* sodium yttrium tetrafluoride, slab cut parallel to the (11-20) plane, about 8 Å thick ({110} on the underlying cubic axes), with Sb for the outermost Y: PBEsol electron affinity 1.74 eV
* rhombohedral molybdenum(IV) sulfide, freestanding sheet, 1 layer: HSE06@PBE electron affinity 3.73 eV [expt.: MoS2 (P63/mmc): electron affinity 4 eV]
* CaCdH₄O₄, neutral hydrogen monovacancy (V_H) (site 1 of 2) in a sheet, 20-atom cell: RPBE (remark: doubtful) electron affinity 4.34 eV
* 1T-platinum(IV) selenide in P-3m1, #164, freestanding sheet, 2 layers: PBE electron affinity 4.45 eV